DFT results

Within DFT-PBE, Ta2ReMoS8 in Cm (remark: doubtful: it includes the strain energy of another functional's geometry) is found to have an excess enthalpy over a mechanical mixture of Pm TaMoS4 and Pm TaReS4 of -8.512 meV per atom.